DFT results

Formula & Symmetry & Functional & Bulk modulus B [GPa] & measured \\
\hline
Zr3Ti2Zn & P4/mmm, tetragonal & PET-MAD-S 1.6 (machine-learned potential) & 87 & - \\
W3Mo2Ge2Si8 & C2/m & DFT (PBEsol) & 219 & - \\
Co3Ni2Si10 & I4/mmm & SevenNet-0 (machine-learned potential) & 150 & - \\
Ru3IrS8 & R-3, rhombohedral & MACE-MPA-0 (machine-learned potential) & 231 & - \\
Mg2Zn4Se4TeS & Cm, monoclinic & MACE-MPA-0 (machine-learned potential) & 50 & - \\
Cs3KAg2Sb2 & Pm, monoclinic & HSE06 hybrid DFT & 15 & - \\
YSc4N5 & I4/m, tetragonal & DFT (PBEsol) & 200 & - \\
HfTiAu10Zn8 & I4/mmm, tetragonal & MACE-MPA-0 (machine-learned potential) & 118 & - \\
TiIr2In & I4/mmm, tetragonal & DFT (PBEsol) & 233 & - \\
V4Cr & R-3m & DFT (PBEsol) & 212 & - \\
Ta4TiTl3 & Cmmm, orthorhombic & PET-OMat-S (machine-learned potential) & 136 & - \\
BaSr3Pd & Cmc21 & DFT (PBEsol) & 15 & - \\
AgInSiSe4 & I-4, tetragonal & DFT (PBEsol) & 35 & - \\
Co3TlInO8 & Cm, monoclinic & r2SCAN meta-GGA & 180 & - \\
CrFe2Rh & I4/mmm, tetragonal & PET-OMat-S (machine-learned potential) & 147 & - \\
Mg2Hg3Zn2Te7 & Cm, monoclinic & PET-OMAD-S (machine-learned potential) & 40 & - \\
Al8C2S5O3 & P1 & MACE-MPA-0 (machine-learned potential) & 82 & - \\
rutile MgF2 & P42/mnm & r2SCAN meta-GGA & 105 & bulk modulus 101.32 GPa (tetragonal) \\
KNa2YBr5Cl & P1, triclinic & PET-MAD-S 1.6 (machine-learned potential) & 17 & - \\
Bi2S2Te & R3m, rhombohedral & PET-OMAD-S+D3(BJ) (machine-learned potential) & 46 & - \\
Bi2Ti2O7 & C2/m, monoclinic & DFT (PBEsol) & 56 & - \\
Ni4Cu3Zn & I4/mmm, tetragonal & DFT (PBEsol) & 192 & - \\
CoPdNi3 & R3m & DFT (PBEsol) & 223 & - \\
La2Pd6SnGe & C2/m, monoclinic & PET-MAD-S 1.6 (machine-learned potential) & 86 & - \\
Co7Pd3 & P-6m2, hexagonal & EAM (force field) & 175 & - \\
Rb2CdSnTe4 & I-42m, tetragonal & DFT (PBEsol) & 18 & - \\
Zr4C3O & Cmmm, orthorhombic & r2SCAN meta-GGA & 227 & - \\
Ga4Si2TeSe & I-4, tetragonal & HSE06 hybrid DFT & 59 & - \\
MgTaRh2 & P4/mmm & MACE-MPA-0 (machine-learned potential) & 131 & - \\
AuAlSe2 & C2/m & MACE-MPA-0 (machine-learned potential) & 64 & - \\
HfTa6Mo2 & C2/m, monoclinic & DFT (PBEsol) & 203 & - \\
FrCuF3 & I4/mcm, tetragonal & DFT (PBEsol) & 33 & - \\